DFT results

Formula; Case; Theory; Remark; Result
an interstitial N2 molecule in amorphous In-Zn oxide (In:Zn = 2:1); at a site beside a void where it rests at charge 0 as an N2 molecule, with N bonded to In at 2.61 Å, and N bonded to no metal, Fermi level at the conduction band minimum, against N2 gas; r²SCAN; "a learned potential made the glass; not checked against measurements; without dispersion; one site in one model"; E^f (q = 0) 1.25 eV
H interstitial defect in amorphous InGaZnO₄; mean across sites, EF at CBM, reservoir ½H₂; r²SCAN; "a learned potential made the glass; not checked against measurements; some of its traps are shallow in r2SCAN, and may ionise in a larger cell"; E^f (q = -1) 0.88 eV
CH₂CNHCH₂ adsorbed on the Rh(111) surface; -; rev-vdW-DF2; this method missed its lab check; E_form (ref. CH₄(g), NH₃(g), H₂(g)) 2.54 eV
CC(CF3)O adsorbed on Ru(0001); -; optB88-vdW//rev-vdW-DF2; the same calculation in rev-vdW-DF2 missed its lab check; formation energy ΔEf with respect to gaseous CH₄, H₂O, HF and H₂ 4.59 eV
an interstitial O2 molecule in amorphous In-Ga-Zn oxide (In:Ga:Zn = 1:4:1); at a site beside a void where it rests at charge 0 as a triplet O2 molecule, with O bonded to no metal, and O bonded to In at 2.62 Å, Fermi level at the conduction band minimum, against O2 gas; HSE06 (relaxed in HSE06); "a learned potential made the glass; not checked against measurements, and a related check on crystals missed; without dispersion; one site in one model"; "E^f (q = -1) 0.40 eV; E^f (q = -2) -0.47 eV"
H adatom on Ir(111) precovered with 5.8 O atoms per nm²; periodic surface cell of 1.03 square nanometres; rev-vdW-DF2; this method missed its lab check on clean surfaces; "ΔEf (vs. H₂(g)) -0.50 eV; coverage-induced change in adsorption energy from the clean surface (positive if weaker) 0.00 eV"
AlCl₂ on the mixed aluminum/scandium-terminated Al₃Sc (111) surface; -; RPBE//rev-vdW-DF2; the same calculation in rev-vdW-DF2 missed its lab check; formation energy relative to Al(s), HCl(g) and H₂(g) -2.71 eV
SiBr₂Cl adsorbed on the Si-terminated (112) surface of tetragonal MoSi₂; -; optB88-vdW//rev-vdW-DF2; the same calculation in rev-vdW-DF2 missed its lab check; formation energy ΔEf with respect to gaseous HCl, SiH₄, HBr and H₂ -3.71 eV